Simulation summary

Compound & Space group & Case & Theory & Remark & Result \\
\hline
AuAl & No. 193 & (0001) surface, 9.5 Å film & optB88-vdW & - & DOS within ~0.2 eV of EF 0.310 states/eV per atom \\
Al2Ti2GeO9 & C2/m & - & r2SCAN50 & - & computed largest Eg near the Fermi energy 7.599 eV; computed electronic gap between occupied and empty levels 7.599 eV \\
CaCl2 & - & (101) film, about 14 Å thick, with Br for the outermost Cl & r²SCAN & - & ionisation energy 7.21 eV \\
Zr3AuC & No. 63 & (110) surface, 6.5 Å film & HSE06 & - & DOS within ~0.2 eV of EF 0.465 states/eV per atom \\
Ga2GeSe & No. 122 & - & PBEsol & - & bulk modulus B 59 GPa \\
Ag3PtF7 & No. 8 & neutral missing F atom (site 2 of 5), 33-atom cell & HSE06 & doubtful & computed largest Eg near the Fermi energy 1.435 eV \\
Ti3TaAl2N2 & No. 156 & C at the N position (next to 3 Ta and 3 Ti), 1 in 8 & r2SCAN+D3(BJ) & doubtful & energy of substitution 1.19 eV \\
CaPbS2 & No. 123 & - & PBEsol & - & Hill shear modulus 33.81 GPa; Young's modulus (Voigt–Reuss–Hill average) 85.41 GPa; C11 104.7 GPa; C12 54.26 GPa; C13 19.69 GPa; C33 143.6 GPa \\
Co2AuTe4 & No. 141 & Br at the Te position, 1 in 16 & HISS & - & DOS within ~0.4 eV of EF 0.204 states/eV per atom \\
Na2TiO3 & - & (001) slab, about 8 Å thick, with Ag for the outermost Na & HSEsol & - & EA 3.18 eV \\
ScRh6Ga5 & C2/m & Ge substituting for Ga (site 3 of 3), 1 in 15 & vdW-DF2 & - & DOS within ~0.4 eV of EF 0.460 states/eV per atom \\
V5Si3 & I4/mcm & (101) surface, 4.2 Å film & r²SCAN & - & surface energy per unit area 2.42 J/m2 \\